Simulation summary

Within r2SCAN+rVV10, GeBi4Te7 in P-3m1 (under uniaxial strain of -0.8% in the [11-20] direction) is found to have a ΔE vs. the undeformed cell of 0.377 meV per atom and a uniaxial normal stress (compression negative) of -0.451 GPa.